Computed values

Task: estimate the r2SCAN+rVV10 result for hexagonal Ba3 C6 Ni1 (P63/m).
Answer: total magnetic moment per atom 0.00 μB per atom